First-principles data

## reaction Rh(hfac)(CO)2* → Rh(CO)2* + hfac* on Rh(111) precovered with 23.5 B per nm², 1.57 nm² cell, hfac: hexafluoroacetylacetonate
optB88-vdW//rev-vdW-DF2 results
remark: the same calculation in rev-vdW-DF2 missed its lab check on clean surfaces' barriers; the layer has a lower arrangement that the search missed; the saddle has no imaginary mode on a rigid slab; the surface itself rearranges; the search may have missed a lower arrangement of the layer; DFT didn't follow the whole path; an earlier saddle may be higher
energy of the activated complex relative to the reactant in the gas phase: -2.89 eV
transition-state energy relative to that on the clean surface, both referenced to the gas phase: -0.37 eV

## In2O3 in the amorphous phase, In atom (bonded to 6 O; 3.94 Å from the defect) at an O vacancy (charge 0; the missing O was bonded to 3 In; nearest metals In at 1.8 Å, In at 2.0 Å, In at 2.6 Å, In at 3.5 Å and In at 3.8 Å)
LAK on r²SCAN geometries results
remark: such values missed their lab check, which had only other elements; a learned potential made the glass; the structure isn't a minimum in HSE06
¹¹⁵In NQCC (C_Q): 167 MHz

## fluorinated monoclinic HfO2(-111), with 18.3 F per nm², C atom (bonded to H, C and 2 Co) of intact adsorbed dicobalt hexacarbonyl tert-butylacetylene, coverage 0.76 per nm²
r²SCAN ΔSCF on r²SCAN+rVV10 geometries results
remark: not checked against measurements; the surface is metastable, as it has a lower form; a bond of the surface opens; less sure, as electrons probably drifted into a level that the hole pulls down
core-level C 1s binding-energy shift (relative to C bonded to H, C and 2 Co in gaseous CCTBA): 0.12 eV
final-state (screening) part of the C 1s shift (relative to C bonded to H, C and 2 Co in gaseous CCTBA): -0.74 eV

## bare Ta(110), ordered monolayer of the alcohol C10H5F17O (R-OH → RO* + ½ H2, R = 1H,1H,2H,2H-perfluorodecyl), 3.72 molecules per nm², 2 per cell
optB88-vdW on rev-vdW-DF2 geometries results
remark: this kind of calculation missed its lab check; such changes were mostly too negative; noisy by about 0.05 eV
work function difference (coated minus uncoated): -0.09 eV

## Pd5 on S-deficient monolayer MoS2 (freestanding, one S vacancy per 16 top S sites), lowest total energy among the structures sampled, no cluster-surface reaction
GGA-PBEsol results
remark: the same calculation in r2SCAN+rVV10 missed its lab check; the flat form isn't level
formation energy per metal atom (reference: bulk metal): 1.03 eV
cohesive energy per atom of the adsorbed cluster, including its bonding to the surface, vs. free atoms (positive = bound): 3.41 eV

## 4H-SiC(000-1) with one H per top C atom, after an uptake of 6.1 HF nm⁻², removal of one surface atom as SiF3(g), 0.98 nm² surface cell
rev-vdW-DF2//r²SCAN+rVV10 results
remark: not checked against measurements; a rebuilt layer, which a real surface needn't reach; an upper bound; on the hexagonally stacked one of this polytype's two terraces
removal energy at the easiest site found, with any ligands taken from the surface: 3.68 eV

## ZnSnO3 glass, reaction Zn-O + NH3 → Zn-NH2 + H-O of one molecule with one Zn-O bond, at one 1.96 Å bond picked for a low product, with the attacked Zn bonded to 4 O, and the leaving O to 3 Zn and 1 Sn at angles of 98°, 109° and 148° to the bond
r²SCAN+rVV10 results
remark: a learned potential made the glass; other bonds change too; includes a lasting rearrangement of the glass
ZPE correction to the energy of the reactant complex (relative to the isolated molecule and pristine glass): 0.14 eV

## single-silanol-terminated (101) surface of α-cristobalite SiO2 with a hydroxyl density of 4.9 nm⁻², etch step (*CH2)2(*O)SiF + HF(g) + HF(g) → (*CH2)2SiF2 + *OH + HF(g) (HF breaking the Si-O back bond, with a second HF as the proton's relay; CH2 in place of two of the site's O neighbours), 1.63 nm² surface cell
r²SCAN+rVV10 results
change in perpendicular dipole moment per cell from the starting surface to the end of the step (positive towards the vacuum, any evolved gas removed): -0.17 e Å

## a-InGaZnO (In:Ga:Zn = 10:1:1), In atom (bonded to 5 O; to 6 O without the defect; 2.32 Å from the defect) at an O vacancy holding two H (charge +2; as one H on metal and a hydroxyl; the missing O was bonded to 2 In and 1 Ga; nearest metals Ga at 1.8 Å, In at 2.0 Å, In at 2.3 Å, In at 3.2 Å and In at 3.5 Å)
HSE06 on r²SCAN geometries results
remark: such values missed their lab check, which had only other elements; a learned potential made the glass
¹¹⁵In NQCC (C_Q): -278 MHz

## gas-phase dissociative ionization e⁻ + S(NEt2)2 → S(NEt2)⁺ + NEt2 + 2 e⁻
B2GP-PLYP-D3(BJ)//ωB97X-D3(BJ) results
remark: not checked against measurements
reaction threshold energy from thermochemistry at 0 K: 9.34 eV

## amorphous In-Zn mixed oxide with a molar In-to-Zn ratio of 5:1, O atom (bonded to 3 In; 3.10 Å from the defect) at interstitial H (charge -1; as a hydroxyl; nearest metals In at 2.6 Å, In at 2.7 Å, In at 2.7 Å, In at 3.0 Å and In at 3.1 Å)
r²SCAN results
remark: such values missed their lab check; a learned potential made the glass; it may ionize in a larger cell; metals trap two of the electrons, and in HSE06 such forms are almost never as stable as charge +1; includes a lasting rearrangement of the glass
¹⁷O quadrupole coupling constant (C_Q): 6.52 MHz
EFG asymmetry parameter η: 0.32

## monoclinic zirconia, point defect O(i), overall spin moment 1 μB when the defect charge is +1, 0 μB when it is 0
r²SCAN results
remark: one charge is never the lowest (negative U); one vibration describes it poorly; such values missed their lab check
effective mode energy in charge state +1, one-dimensional +1/0 configuration coordinate: 24 meV
Huang–Rhys factor in charge state 0, starting from the geometry of charge state +1: 45
effective mode energy in charge state 0, one-dimensional +1/0 configuration coordinate: 32 meV
emission bandwidth at 0 K for electron capture by a center of charge +1: 0.41 eV

## corundum (alumina), N(O)-Hf(Al), charge +1, spin 1/2, about C1 symmetry, nucleus: Hf with 5 O at 1.97 to 2.14 Å and 1 N at 2.16 Å, part of the defect, 2.16 Å from the atom with the most spin
DD-PBE0 on HSE06 geometries results
remark: the isotropic part lacks core polarization
isotropic hyperfine coupling constant of ¹⁷⁷Hf: 45.1 MHz
¹⁷⁷Hf dipolar HFC A_dip (A∥ = A_iso + 2A_dip): 9.68 MHz

## amorphous In-Ga-Zn oxide (In:Ga:Zn = 1:3:6), O atom (bonded to 1 Ga and 3 Zn; 3.09 Å from the defect) at interstitial H (charge +1; as a hydroxyl; nearest metals Ga at 2.4 Å, Zn at 2.6 Å, Zn at 2.6 Å, Ga at 2.8 Å and Zn at 3.1 Å)
HSE06 on r²SCAN geometries results
remark: such values missed their lab check; a learned potential made the glass
¹⁷O quadrupole coupling constant (C_Q): -3.54 MHz

## gaseous Ga(SiCl3)Cl2, name: dichloro(trichlorosilyl)gallium
binary-encounter-Bethe (BEB) theory on Hartree-Fock orbitals with an ωB97M-V threshold results
remark: this method missed its lab check
peak electron-impact TICS: 19.5 Å²

## Pd/o-HfO2/Pd stack in short circuit ((001)-oriented Pca2_1 film, (111)-oriented metal), 8 cation monolayers, single-domain state, abrupt contacts to face-centred cubic Pd strained onto the film, P defined relative to centrosymmetric cubic fluorite
self-consistent HSE06 on r²SCAN+rVV10 geometries results
remark: not checked against measurements; the electrode is strained by up to 5.3%; an electrode reconstructed; a hybrid is unreliable in the metal
through-thickness electric field in the film (positive along P, negative against it): 4.4 MV/cm

## the product complex of the gas-phase protolysis Ru(C2H5)Cp(CO)2 + HBr → Ru(C2H5)Br(CO)2 + CpH, singlet
ωB97X-D3(BJ) results
hydrogen–carbon distance for the bond that the reaction forms: 1.10 angstrom
Mayer bond order of the new H–C bond made by the reaction: 0.92

## amorphous In-Ga mixed oxide with a molar In-to-Ga ratio of 1:2, O atom (bonded to 3 Ga; 3.49 Å from the defect) at an O vacancy (charge +2; the missing O was bonded to 2 Ga; nearest metals Ga at 1.9 Å, Ga at 2.7 Å, Ga at 2.8 Å, In at 2.8 Å and Ga at 3.1 Å)
r²SCAN results
remark: not checked against measurements; a learned potential made the glass; without the cell's charged background, about 0.2 eV higher per unit of positive charge; with the core hole its sign may differ
initial-state chemical shift of the O 1s binding energy from its mean in the defect-free film: 0.18 eV
initial-state contribution to the O 1s binding energy shift, referenced to the same atom with no defect present: -0.06 eV

## amorphous SiBCN with 8 at.% H (Si28B24N54C8H10 model), reaction B-N + CH3OH → B-OCH3 + H-N of one molecule with one B-N bond, one scissile bond of 1.45 Å picked for a low-energy TS, attacked B centre bearing 3 N, departing N bearing 1 H and 2 B at 104° and 118° to the scissile bond
PBE0-D3(BJ) on r²SCAN+rVV10 geometries results
remark: barely checked against measurements; the glass is a bond-switching model; this glass's gap and easiest reactions may be those of defects; probably about 0.2 eV too low, to judge by coupled cluster on molecules; next to no barrier is left with zero-point energy; the attacked bond doesn't fully break
barrier to reaction from the molecule's energetically most favourable state beside the bond: 0.01 eV

## a-InGaZnO (In:Ga:Zn = 3:1:2), In atom (bonded to 5 O and 1 H; to 6 O without the defect; 2.02 Å from the defect) at an O vacancy holding two H (charge 0; as two H on metals; the missing O was bonded to 2 In, 1 Ga and 1 Zn; nearest metals In at 2.0 Å, In at 2.2 Å, Ga at 2.3 Å, Zn at 2.8 Å and Ga at 3.3 Å)
LAK on r²SCAN geometries results
remark: such values missed their lab check, which had only other elements; a learned potential made the glass; includes a lasting rearrangement of the glass; the sign means little, as η is near 1
¹¹⁵In NQCC (C_Q): -178 MHz

## single F atom on free-standing graphene, divacancy with 4 rim C → O substitutions
r²SCAN+rVV10 results
remark: r2SCAN+rVV10 missed the one such barrier measured; the atom probably desorbs more easily than it passes
through-sheet diffusion barrier measured from the landing position: 4.40 eV

## the reaction HCHO* → CH2* + O* on Ir(111) precovered with 7.8 CO per nm², 1.03 nm² cell
RPBE//rev-vdW-DF2 results
remark: the layer rearranges into a higher form than its reference, and a lower one may exist; the reactant is unbound in this method, so this means little
forward activation barrier from the adsorbed reactant: 1.18 eV

## free-standing 8-cation-layer film of hexagonal P-3m1 La2O3 with (11-20) faces, Miller indices referred to a 3.9 × 3.9 × 6.1 Å cell, 4 H2O adsorbed per 41 Å² surface cell on each side
r²SCAN+rVV10 results
remark: not checked against measurements; some molecules are loosely bound and turn easily; sensitive to the arrangement of H
⟨M–O⟩ bond length of 3-coordinated O at the higher-vacuum-level termination: 2.28 angstrom
⟨q_Bader⟩ of O bound to 3 cations at the higher-E_vac surface: -1.32 e
mean bond distance of OH attached to 1 cation on the side with the higher vacuum level: 2.43 angstrom
average Bader charge q(OH) at sites with 1 nearest-neighbour cation on the face of higher vacuum level: -0.73 e
average bond length d of OH with 2 cation neighbors on the higher-vacuum-level side: 2.51 angstrom
average net Bader charge of OH with 2 cation neighbors at the higher-vacuum-level surface: -0.74 e

## adlayer of CuCp on Al/Cu-terminated θ-CuAl2(101), surface cell area 1.88 nm²
RPBE//rev-vdW-DF2 results
remark: not checked against measurements
average formation energy per adsorbate with respect to solid Cu, CH4 gas and H2 gas, 0.5 adsorbates/nm²: 6.40 eV
average formation energy per adsorbate with respect to solid Cu, CH4 gas and H2 gas, 1.1 adsorbates/nm²: 6.42 eV
average formation energy per adsorbate with respect to solid Cu, CH4 gas and H2 gas, 2.7 adsorbates/nm²: 6.72 eV
average formation energy per adsorbate with respect to solid Cu, CH4 gas and H2 gas, 3.2 adsorbates/nm²: 6.88 eV
average formation energy per adsorbate with respect to solid Cu, CH4 gas and H2 gas, 4.3 adsorbates/nm²: 7.07 eV
average formation energy per adsorbate with respect to solid Cu, CH4 gas and H2 gas, 5.3 adsorbates/nm²: 7.66 eV